formula  space group  method  density of states within about 0.4 eV of the Fermi level [states/eV per atom]  spin polarisation near the Fermi level [%]  largest spin moment on one atom [μB]
BaYMn4P4  P4/mmm  r2SCAN meta-GGA  0.441  5.22  2.170